DFT results

silver thioarsenate(100) surface in I-42m, thickness t = 8.4 Å / DFT-LDA (remark: doubtful: it includes the strain energy of another functional's geometry) / surface energy σ: 0.5 J/m2
ZrTi2Pd5 in Imm2 / r2SCAN meta-GGA / mean atomic volume: 16 Å3/atom